Ti2Ag [No. 139], [100] axis strained uniaxially by -2% | EAM (force field) | E(ε) − E(0) 2.463 meV per atom | stress along the uniaxial loading direction (positive for tension) -2.331 GPa
ScAgSSe [No. 8] | DFT-r2SCAN | formation energy from the elements -1.4 eV/atom
Ca3SSe2 [No. 71] | DFT-r2SCAN | total (electronic + ionic) dielectric constant 11
PdSnSe4 [No. 12] | DFT (LDA) | computed Eg 0.0 eV
ordered ZnSn0.5Ge0.5N2 [No. 82] | DFT-r2SCAN (remark: doubtful) | direction-averaged optical dielectric constant 6.436 | directionally averaged long-wavelength refractive index 2.537
TeSe2 [C2], -2.25% biaxial strain in the (010) plane | DFT (LDA) (remark: doubtful: it relaxed to a cell whose proportions differ from the given one's by over 8%) | volume per atom 25 Å^3/atom
ordered Ge0.25Sn0.75S1.75Se0.25 [No. 156], at the lattice parameters of HfSn3S7Se | DFT-HSE06 | computed Eg (direct) 1.271 eV
ordered Ba0.5Ca0.5NiSi [No. 99] | HISS+SOC | computed Eg 0.0 eV